With GGA-PBE, we obtain for Al-site Pb (site 2 of 2) in orthorhombic ScAl3N4 (No. 25) (1 in every 12 substituted) a lattice constant a of 3.248 angstrom, a lattice parameter b of 6.468 angstrom, a lattice constant c of 4.598 angstrom, an average distance from the dopant site to its 4 nearest neighbors of 2.276 angstrom and a change in cell volume per atom of 4.222 %. With GGA-PBEsol, we obtain for monoclinic Zn2SnGeO6 (No. 12) a mass density of 6.053 g/cm3, an average distance from each atom to its closest neighbor of 1.915 angstrom, a lattice constant a of 11.54 angstrom, a lattice parameter b of 3.110 angstrom, a lattice constant c of 6.606 angstrom and a lattice parameter β (conventional cell) of 104.7 deg. Calculations on Sc-site Pb in rhombohedral ScBiO3 (No. 161) (1 in every 6 substituted) with r²SCAN yield a lattice constant a of 5.829 angstrom, a lattice constant c of 14.54 angstrom, an average distance from the dopant site to its 6 nearest neighbors of 2.337 angstrom and a change in cell volume per atom of 3.335 %. Measurements on Ge3N4 (phase not stated) find a formation enthalpy of -61.9 kJ/mol, or -0.0917 eV/atom (298 K). Calculations on β-germanium nitride (No. 176) with r²SCAN yield a ΔEf of -0.16 eV atom⁻¹.